Boltzmann equation in r2SCAN gives KTlBaZn2Si2Te8 in P222 (temperature: 300) a mean width of the phonons, as a share of their frequency, at 300 K by the Boltzmann equation in r2SCAN of 8.03 %. Boltzmann equation in r2SCAN predicts that Zn4B6O13 in I-43m, #217 (temperature: 300) has a mean width of the phonons, as a share of their frequency, at 300 K by the Boltzmann equation in r2SCAN of 0.84 %. Boltzmann equation in r2SCAN gives KReO4 (potassium perrhenate) in I41/amd, #141 (temperature: 300) a mean width of the phonons, as a share of their frequency, at 300 K by the Boltzmann equation in r2SCAN of 40.78 %. Boltzmann equation in r2SCAN gives gadolinium aluminate perovskite in Pnma, #62 (temperature: 300) a mean width of the phonons, as a share of their frequency, at 300 K by the Boltzmann equation in r2SCAN of 1.77 % and a share of the lattice thermal conductivity that is tunnelling between modes at 300 K by the Boltzmann equation in r2SCAN of 6.39 %. Boltzmann equation in r2SCAN predicts that Ge24Se5 in Imm2, #44 (temperature: 300) has a mean width of the phonons, as a share of their frequency, at 300 K by the Boltzmann equation in r2SCAN of 1.05 % and a share of the lattice thermal conductivity that is tunnelling between modes at 300 K by the Boltzmann equation in r2SCAN of 4.57 %. Boltzmann equation in r2SCAN+rVV10 predicts that BaAc3Co3NiC8 in P41 (temperature: 300) has a mean width of the phonons, as a share of their frequency, at 300 K by the Boltzmann equation in r2SCAN of 1.28 % and a share of the lattice thermal conductivity that is tunnelling between modes at 300 K by the Boltzmann equation in r2SCAN of 7.43 %. Boltzmann equation in r2SCAN+rVV10 gives AgTe in Pbca, #61 (temperature: 300) a mean width of the phonons, as a share of their frequency, at 300 K by the Boltzmann equation in r2SCAN of 15.87 %. Boltzmann equation in r2SCAN predicts that Cs2TlSc(BO3)2 in P21, #4 (temperature: 300) has a mean width of the phonons, as a share of their frequency, at 300 K by the Boltzmann equation in r2SCAN of 12.64 %.